Simulation summary

| crystal | symmetry | case | theory | remark | result |
|---|---|---|---|---|---|
| lattice diffusion of Mo in Mo | - | - | RPBE+D4 | the same calculation in r2SCAN missed its lab check; its dispersion energy is unsure | formation energy of the Mo vacancy 3.40 eV |
| hydroxylated α-Al2O3(0001), with 15.3 bridging OH per nm² | - | reaction O-H* + Hf(NEt2)4 → O-Hf(NEt2)3* + HNEt2 (first ligand exchange), 1.37 nm² cell | transition-state theory on r2SCAN+rVV10 | this method missed its lab check on barriers; a higher saddle may lie on the way | log10 of the rate constant of crossing the barrier in s⁻¹ (from the adsorbed state, 100 °C) 4.4; log10 of the rate constant of crossing the barrier in s⁻¹ (from the adsorbed state, 200 °C) 6.2; log10 of the rate constant of crossing the barrier in s⁻¹ (from the adsorbed state, 300 °C) 7.3; log10 of the rate constant of crossing the barrier in s⁻¹ (from the adsorbed state, 400 °C) 8.1 |
| low-density non-crystalline InGaZnO₄ (mass density 4.75 g/cm³) | - | In atom (with a share of the trapped electrons; neighbours O at 2.21, 2.24 and 2.26 Å; nearest metal Zn at 2.76 Å; 3.15 Å from the defect) at interstitial H (charge -1; as a hydroxyl; nearest metals In at 2.6 Å, Zn at 2.7 Å, In at 2.7 Å, Ga at 3.0 Å and Ga at 3.1 Å) | r²SCAN | not checked against measurements; a learned potential made the glass; metals trap two of the electrons, and in HSE06 such forms are almost never as stable as charge +1; without the cell's charged background, about 0.2 eV higher per unit of positive charge; with the core hole its sign may differ | initial-state In 1s binding-energy shift (relative to its element's mean in the defect-free film) 0.40 eV; initial-state In 1s binding-energy shift (relative to the same atom without the defect) 0.36 eV |
| the gas-phase reaction CH3C(CH2)NC(CH3)NCCH2 → CH3C(CH2)NCCH2 + CH2CNH | - | - | r2SCAN-D4//PBE0-D3(BJ) | not checked against measurements | reaction enthalpy at 298 K 120.0 kJ/mol |
| Nb3Ni2Si | Fd-3m | r2SCAN structure | HSE06 + Boltzmann transport with a constant mean free path | not checked against measurements | transverse orbital magnetoresistance Δρ/ρ (averaged over three axes, with field times mean free path at 100 T nm) 5.3 %; transverse orbital magnetoresistance Δρ/ρ (averaged over three axes, with field times mean free path at 1000 T nm) 100 %; longitudinal orbital magnetoresistance Δρ/ρ (averaged over three axes, with field times mean free path at 100 T nm) 3.4 %; longitudinal orbital magnetoresistance Δρ/ρ (averaged over three axes, with field times mean free path at 1000 T nm) 41 % |
| hafnium zirconate (HfZrO₄) | Cmmm | As in an interstitial position (Asᵢ) | r2SCAN with HSE06 band edges | a lower state may be missing | highest stable charge 5 e |
| dissociative ionization of gas-phase MgF(NH₂) by electron impact to give Mg(NH₂)⁺ + F + 2e⁻ | - | - | B2GP-PLYP-D3(BJ)//ωB97X-D3(BJ) | not checked against measurements | thermochemical threshold energy at 0 K 13.16 eV |
| gas-phase reaction AlH2(hfac) → AlH(hfac) + H | - | hfac: hexafluoroacetylacetonate | a collision-limit estimate on PBE0-D3(BJ) with Lindemann falloff | not checked against measurements | log10 of an upper bound on the rate constant in s⁻¹ (300 °C, in 100 Pa of N2) -7.1 |
| gas-phase dissociative electron attachment e⁻ + GaCl2(dmae) → GaCl(dmae)⁻ + Cl | - | dmae: 2-dimethylaminoethoxo | ωB97M-V//ωB97X-D3(BJ) | not checked against measurements | thermochemical threshold energy at 0 K 2.53 eV |
| clean Ir(111) | - | surface Ir atom (bonded to 9 Ir, and to As of the adsorbate; 0.1 Å above the adsorbate-free surface's top heavy atom) beside reacted AsH3 (split into As (on Ir) and 3 × H (on Ir)), surface coverage 0.98 nm⁻² | PBEsol ΔSCF on r2SCAN+rVV10 geometries | its lab check passed, but had no case like this; other products may be lower | core-level Ir 4f7/2 binding energy (from the Fermi level, calibrated to one measured line) 60.45 eV; core-level Ir 4f7/2 binding-energy shift (relative to the substrate's own line) -0.35 eV |
| 4H-carborundum | - | W in an interstitial position (Wᵢ), 4H polytype, charge +3, spin 1/2, about Cs symmetry, nucleus: C with 4 Si at 1.83 to 1.90 Å, 3.94 Å from the atom with the most spin, mean of 2 alike | PBEsol on HSE06 geometries | - | isotropic ¹³C hyperfine coupling a 15.2 MHz; axial ¹³C hyperfine coupling b (A∥ = a + 2b) 1.82 MHz; net spin on the atom (in its Voronoi cell) 0.017 electrons |
| nickel disilicide (NiSi₂) | - | (112) face, unreconstructed fluorite lattice, miscut from (111), terraces capped by a whole Si-Ni-Si triple layer, second most favourable edge in PBEsol with chemical potentials halfway between their limits, 5-coordinate Si as the most undercoordinated atom, 1 additional Si atom per repeat compared with the bulk and terraces | PBEsol | not checked against measurements | surface energy (chemical potentials midway between the pure elements' limits) 1.58 J/m2 |